Computed values

HSE06 predicts that lutetium tungsten oxide (Lu2WO6) (space group P42/mnm) has a calculated band gap of 4.15 eV.
r2SCAN predicts that TaPO5 (space group P-4m2) has a calculated band gap of 2.62 eV.
r2SCAN predicts that BaZrTeO6 (space group P312) has a calculated band gap of 3.29 eV.
G0W0 with spin-orbit coupling predicts that lead hafnium titanium oxide (PbHfTi2O8) (space group C2/c) has a calculated band gap of 3.70 eV.
r2SCAN+rVV10 predicts that Ga3AsS3 (space group Pmn21) has a calculated band gap of 2.03 eV.
HSE06 predicts that calcium copper nickel oxide (Ca3Cu12NiO16) (space group Fmm2) has a calculated band gap of 2.24 eV.
HSE06 predicts that ordered Mg0.75Cd0.25S (space group I4/mmm) has a calculated band gap of 1.95 eV.
HSE06 predicts that magnesium manganese iron hydride (Mg2MnFe2H10) (space group P1) has a calculated band gap of 3.27 eV.
r2SCAN gives barium samarium platinum oxide (BaSm2PtO5) (space group P4/mbm) (remark: 4f levels left out) a calculated band gap of 2.95 eV.
HSE06 gives magnesium scandium oxide (Mg2Sc2O5) (space group Pbam) a calculated band gap of 3.75 eV.
r2SCAN predicts that Fe2PtGe (space group P4/mmm) has a calculated band gap of 0.00 eV.
HSE06 gives Hf2ZrO5S (space group P21/c) a calculated band gap of 2.94 eV.